crystal	system	theory	remark	initial-state O 1s binding-energy shift (relative to its element's mean in the defect-free film) [eV]	initial-state O 1s binding-energy shift (relative to the same atom without the defect) [eV]
amorphous In-Zn oxide (In:Zn = 2:1)	O atom (bonded to 3 In and 1 Zn; 3.99 Å from the defect) at an O vacancy holding two H (charge +2; as one H on metal and a hydroxyl; the missing O was bonded to 2 In and 2 Zn; nearest metals Zn at 2.2 Å, In at 2.2 Å, Zn at 2.3 Å, In at 2.6 Å and In at 2.9 Å)	DFT-r2SCAN	not checked against measurements; a learned potential made the glass; includes a lasting rearrangement of the glass; without the cell's charged background, about 0.2 eV higher per unit of positive charge; with the core hole its sign may differ	0.42	0.14
In-Ga-Zn oxide (amorphous, 1:3:2 metal atomic ratio)	O atom (bonded to 1 Ga and 2 Zn; 2.94 Å from the defect) at an O vacancy (charge +2; the missing O was bonded to 1 In, 1 Ga and 2 Zn; nearest metals Ga at 2.0 Å, Zn at 2.1 Å, Zn at 2.5 Å, In at 2.7 Å and Ga at 3.5 Å)	DFT-r2SCAN	not checked against measurements; a learned potential made the glass; includes a lasting rearrangement of the glass; without the cell's charged background, about 0.2 eV higher per unit of positive charge; with the core hole its sign may differ	-0.62	0.09
amorphous Ga-Zn-O with Ga:Zn = 2:1	O atom (bonded to 2 Ga and 1 Zn; 3.50 Å from the defect) at an O vacancy holding one H (charge +1; as H on metal; the missing O was bonded to 2 Ga and 2 Zn; nearest metals Ga at 1.7 Å, Ga at 2.2 Å, Zn at 2.5 Å, Zn at 2.5 Å and Zn at 2.9 Å)	DFT-r2SCAN	not checked against measurements; a learned potential made the glass; without the cell's charged background, about 0.2 eV higher per unit of positive charge; with the core hole its sign may differ	-0.26	0.14
amorphous In-Ga-O with In:Ga = 2:1	O atom (bonded to 4 In; 3.24 Å from the defect) at an O vacancy (charge 0; the missing O was bonded to 3 In; nearest metals In at 1.6 Å, In at 1.9 Å, In at 2.3 Å, In at 3.3 Å and In at 3.5 Å)	DFT-r2SCAN	not checked against measurements; a learned potential made the glass; with the core hole its sign may differ	0.38	-0.22
amorphous In-Ga-O with In:Ga = 1:2	O atom (bonded to 3 In and 1 Ga; 3.55 Å from the defect) at interstitial H (charge +1; as a hydroxyl; nearest metals Ga at 2.3 Å, In at 2.7 Å, Ga at 3.1 Å, In at 3.3 Å and Ga at 3.3 Å)	DFT-r2SCAN	not checked against measurements; a learned potential made the glass; without the cell's charged background, about 0.2 eV higher per unit of positive charge; with the core hole its sign may differ	0.17	0.16
In-Ga-Zn oxide (amorphous, 5:1:3 metal atomic ratio)	O atom (neighbours Zn at 1.88 Å (which has 4 O), In at 2.05 Å (5 O), In at 2.09 Å (6 O); 3.1 Å from the defect) at interstitial H (charge -1; as H on metal; nearest metals In at 1.8 Å, In at 2.0 Å, Zn at 2.5 Å, Zn at 2.7 Å and In at 2.9 Å)	DFT-r2SCAN	not checked against measurements; a learned potential made the glass; usually not the lowest form at this charge; without the cell's charged background, about 0.2 eV higher per unit of positive charge; with the core hole its sign may differ	-0.38	-0.62
amorphous In-Ga-Zn oxide (In:Ga:Zn = 2:1:3)	O atom (bonded to 2 In, 1 Ga and 1 Zn; 3.04 Å from the defect) at an O vacancy (charge 0; the missing O was bonded to 2 In, 1 Ga and 1 Zn; nearest metals In at 1.7 Å, Zn at 1.9 Å, Ga at 2.1 Å, In at 2.7 Å and Zn at 3.7 Å)	DFT-r2SCAN	not checked against measurements; a learned potential made the glass; with the core hole its sign may differ	-0.07	0.23
amorphous In-Ga-O with In:Ga = 1:5	O atom (bonded to 1 In and 2 Ga; 3.28 Å from the defect) at an O vacancy with two H 4.2 and 7.2 Å away (charge +2; as one H on metal and a hydroxyl; the missing O was bonded to 3 Ga; the metals nearest to the vacant site are Ga at 1.9 Å, Ga at 2.2 Å, Ga at 2.3 Å, Ga at 3.0 Å and Ga at 3.0 Å)	DFT-r2SCAN	not checked against measurements; a learned potential made the glass; without the cell's charged background, about 0.2 eV higher per unit of positive charge; with the core hole its sign may differ	-0.56	-0.09
amorphous In-Zn-O with In:Zn = 1:3	O atom (bonded to 4 Zn; 3.81 Å from the defect) at two interstitial H from a split H2 (charge 0; as one H on metal and a hydroxyl; the metals nearest to either H are Zn at 1.6 Å, Zn at 2.3 Å, Zn at 2.4 Å, Zn at 2.4 Å and Zn at 2.6 Å)	DFT-r2SCAN	not checked against measurements; a learned potential made the glass; with the core hole its sign may differ	-0.25	0.11
amorphous Ga-Zn-O with Ga:Zn = 1:2	O atom (bonded to 4 Zn; 2.93 Å from the defect) at interstitial H (charge -1; as H on metal; nearest metals Zn at 1.7 Å, Zn at 1.8 Å, Zn at 2.7 Å, Zn at 3.0 Å and Zn at 3.3 Å)	DFT-r2SCAN	not checked against measurements; a learned potential made the glass; usually not the lowest form at this charge; includes a lasting rearrangement of the glass; without the cell's charged background, about 0.2 eV higher per unit of positive charge; with the core hole its sign may differ	-0.46	0.14
In-Ga-Zn oxide (amorphous, 3:2:1 metal atomic ratio)	O atom (bonded to 2 In and 2 Ga; 2.78 Å from the defect) at an O vacancy holding two H (charge 0; as two H on metals; the missing O was bonded to 2 In and 1 Ga; nearest metals Ga at 2.0 Å, In at 2.0 Å, In at 2.2 Å, Ga at 3.2 Å and Ga at 3.4 Å)	DFT-r2SCAN	not checked against measurements; a learned potential made the glass; with the core hole its sign may differ	0.07	-0.05
In-Ga-Zn oxide (amorphous, 1:2:1 metal atomic ratio)	O atom (bonded to 2 In and 1 Ga; 2.58 Å from the defect) at interstitial H (charge +1; as a hydroxyl; nearest metals Ga at 2.4 Å, Ga at 2.5 Å, In at 2.6 Å, Ga at 2.7 Å and In at 3.0 Å)	DFT-r2SCAN	not checked against measurements; a learned potential made the glass; without the cell's charged background, about 0.2 eV higher per unit of positive charge; with the core hole its sign may differ	0.32	0.13